HSE06 on r2SCAN geometries predicts that an O atom (bonded to 4 Zn; 3.52 Å from the defect) at an O vacancy holding two H (charge 0; as two H on metals; the missing O was bonded to 1 In and 3 Zn; nearest metals Zn at 1.9 Å, In at 2.0 Å, Zn at 2.1 Å, Zn at 2.9 Å and Zn at 3.1 Å) in underdense amorphous InGaZnO4 of density 4.75 g/cm³ (remark: such values missed their lab check; a learned potential made the glass) has a NQCC C_Q for ¹⁷O of -3.22 MHz.